DFT results

Calculations on the reaction [C6H5O]* + Hf(NMe2)4 → NMe2* + [C6H5O]Hf(NMe2)3* (Hf(NMe2)4 = tetrakis(dimethylamido)hafnium) at a full inhibitor layer of phenol (bound by phenol → C6H5O* + ½ H2; 2.7 per nm²) on bare W(110) (1.48 nm² cell) with r2SCAN+rVV10 (remark: an unconfirmed saddle) yield a q_Bader of the reacting W atom at the transition state of 0.29 e, a q_Bader of the reacting O atom at the transition state of -1.25 e, a q_Bader of the reacting Hf atom at the transition state of 2.45 e and a q_Bader of the reacting N atom at the transition state of -1.16 e.